crystal	symmetry	system	theory	remark	result
ScCp2Cl adsorbed on Al/Sc-terminated Al3Sc(111) precovered with 3.4 CH3CH(CH2)CH3 per nm²	-	2.03 nm² cell	RPBE//rev-vdW-DF2	the same calculation in rev-vdW-DF2 missed its lab check on clean surfaces	adsorption energy E_ads (negative = bound) 1.35 eV
Hf(NEtMe)4 adsorbed on bare β-Si3N4(0001)	-	coverage 0.67 per nm², intact	HSE06-D3//r2SCAN+rVV10	not checked against measurements; partly dissociated, with a bond stretched by over 18%; the surface is metastable, as it has a lower form	adsorption energy (negative if bound) -8.63 eV
wurtzite ZnO	P63mc	Pb on Zn's site, net spin 0 μB at charge +2 and 1 μB at charge +1	r2SCAN + one-dimensional multiphonon theory with HSE06 coupling	from an extrapolated curve; near or past the s-wave limit, so it only shows fast capture; such values missed their lab check badly, and real capture can be far faster	electron capture cross section by direct multiphonon emission at 300 K for the defect in charge state +2 8.4e-13 cm²
wurtzite AlN	-	Ge-Zr pair (Ge_Al–Zr_Al), charge 0, atom: Ge with 3 N at 1.96 to 1.98 Å, part of the defect	PBEsol ΔSCF on r2SCAN geometries	such values missed their lab check	Ge 2p BE shift referenced to the germanium-on-aluminum defect with charge +1 -1.71 eV
CaMgSi2O6 (amorphous)	-	reaction Ca-O + HF → Ca-F + H-O of one molecule with one Ca-O bond, one 2.36-Å bond chosen as typical, the Ca under attack bonded to 6 O, the departing O to 1 Si, 1 Mg and 1 Ca at 104° and 129° to that bond	rev-vdW-DF2 on r2SCAN+rVV10 geometries	not checked against measurements; a learned potential made the glass; other bonds change too; the search is unsure in glasses with a metal	reactant complex energy with respect to the isolated molecule and the empty glass -0.50 eV
amorphous oxide with a metal composition of In:Ga:Zn = 1:4:1	-	Zn atom (bonded to 4 O; 3.44 Å from the defect) at an O vacancy with one H 3.1 Å away (charge -1; as H on metal; the missing O was bonded to 3 Ga; the metals nearest to the vacant site are Ga at 1.6 Å, Ga at 2.3 Å, Ga at 2.6 Å, Ga at 3.0 Å and Zn at 3.2 Å)	r2SCAN	not checked against measurements; a learned potential made the glass; it may ionize in a larger cell; metals trap two of the electrons, and in HSE06 such forms are almost never as stable as charge +1; includes a lasting rearrangement of the glass; without the cell's charged background, about 0.2 eV higher per unit of positive charge; with the core hole its sign may differ	initial-state Zn 1s core-level shift (CLS) from the mean Zn binding energy in the defect-free film 0.30 eV; ΔE_B(Zn 1s, initial state) with respect to the same site in the defect-free cell -0.21 eV
amorphous In-Ga-Zn oxide (In:Ga:Zn = 2:2:1)	-	O atom (bonded to 1 In and 2 Ga; 2.81 Å from the defect) at interstitial H (charge -1; as a hydroxyl; nearest metals In at 2.6 Å, Ga at 2.7 Å, In at 2.8 Å, Ga at 2.8 Å and In at 2.8 Å)	HSE06 on r2SCAN geometries	such values missed their lab check; a learned potential made the glass; metals trap two of the electrons, and in HSE06 such forms are almost never as stable as charge +1; includes a lasting rearrangement of the glass	¹⁷O C_Q 5.44 MHz
c-In2O3	-	Hf-Mg pair (Hf_In–Mg_In), charge +1, spin 1/2, on the In site with 6 O at a mean 2.18 Å and the In site with 6 O at a mean 2.19 Å, about C1 symmetry, nucleus: In with 5 O at 2.09 to 2.19 Å, 2.58 Å from the atom with the most spin	r2SCAN on HSE06 geometries	-	NQCC of ¹¹⁵In 135 MHz; ∫(ρ↑ − ρ↓) dV over the atom's Voronoi cell -0.005 electrons
Hf2Si2O5N2 (amorphous)	-	one He atom	transition-state theory on rev-vdW-DF2 on r2SCAN+rVV10 geometries	not checked against measurements; a learned potential made the glass; uncertain by an order of magnitude or more; a real film may be far more permeable	median log10 gas permeability over 5 cells (mol·m⁻¹·s⁻¹·Pa⁻¹, dilute limit, 25 °C) -29.6; median log10 gas permeability over 5 cells (mol·m⁻¹·s⁻¹·Pa⁻¹, dilute limit, 200 °C) -23.6; median log10 gas permeability over 5 cells (mol·m⁻¹·s⁻¹·Pa⁻¹, dilute limit, 400 °C) -20.5; median log10 gas permeability over 5 cells (mol·m⁻¹·s⁻¹·Pa⁻¹, dilute limit, 900 °C) -17.5
polar Pca2₁ HfO2 containing Ba on 6.25% of cation sites together with compensating O-site vacancies on 3.12% of O sites	-	(001) film, ε_xx = ε_yy = -2%, single SQS cell (Hf30Ba2O62), lowest unconstrained switching pathway found, 32 f.u. switched	HSE06 on r2SCAN+rVV10 geometries	not checked against measurements; the path passes a structure below both polar states	polarization switching barrier 14.9 meV per formula unit
clean Pt(111) surface	-	C atom (in C2H5Al; bonded to 3 H and C) of reacted AlEt3 (split into C2H5Al (on Pt) and 2 × C2H5 (on Pt)), surface coverage 0.94 nm⁻²	r2SCAN on r2SCAN+rVV10 geometries	other products may be lower	initial-state Bader charge of C (no core hole) 0.01 e
in-diffusion of C at Ru/Si-terminated CsCl-structured RuSi(110)	-	1.4 C atoms/nm², from the lowest-energy site within 2.15 Å below the surface to the lowest-energy site at a depth of 2.15–4.3 Å	rev-vdW-DF2	not checked against measurements; not the effective barrier, as the route passes a lower minimum that would trap the atom	energy of the saddle point relative to the starting site, without zero-point energy 2.05 eV
Rh diffusion in bulk hcp Ru	-	-	r2SCAN	this method missed its lab check	energy difference between substitutional Rh and the most stable state of Rh there 0.00 eV; energy of the Rh–vacancy pair on the Ru lattice sites above the Rh ground-state configuration there 2.76 eV
Si(110), with one H on each top Si atom	-	etch step (*Si)(*SiH)2Si• + BCl3(g) → (*Si)(*SiH)2SiCl + BCl2(g) (the dangling bond taking Cl from BCl3), 1.25 nm² cell	HSE06-D3(BJ)//r2SCAN+rVV10	its k-points omit Γ, so the gap may be too wide	calculated energy gap E_g of the thin slab with its surface states prior to the reaction 1.57 eV; vacuum-aligned HOMO level of the starting slab -5.28 eV; lowest unoccupied level of the slab relative to the vacuum level before reaction -3.71 eV; calculated band gap of the thin slab at the transition state, including surface states 1.49 eV; calculated HOMO–LUMO gap of the thin slab after the step (including surface states, any gaseous product removed) 2.51 eV; E_HOMO of the reacted slab (E_vac = 0, any gas product removed) -5.71 eV
gaseous Fe(iPr-amd)	-	name: (N,N'-diisopropylacetamidinato)iron	G0W0@ωB97X-D3(BJ)//ωB97X-D3(BJ)	not checked against measurements; a ground state's spin is unsure	E_B of occupied level 19 (numbered from the HOMO, degenerate levels grouped) 12.9 eV; E_B of occupied level 20 (numbered from the HOMO, degenerate levels grouped) 13.2 eV; E_B of occupied level 21 (numbered from the HOMO, degenerate levels grouped) 13.6 eV; E_B of occupied level 22 (numbered from the HOMO, degenerate levels grouped) 13.7 eV; E_B of occupied level 23 (numbered from the HOMO, degenerate levels grouped) 13.7 eV; E_B of occupied level 24 (numbered from the HOMO, degenerate levels grouped) 13.7 eV
single Ca atom on freestanding monolayer 1H-MoSe2 with one Mo and its six coordinating Se atoms removed	-	adsorption site, 74-atom periodic sheet	HSE06+rVV10 on r2SCAN+rVV10 geometries	-	highest occupied level relative to vacuum on the atom side -5.59 eV; E_LUMO vs. vacuum level on the side with the atom -5.05 eV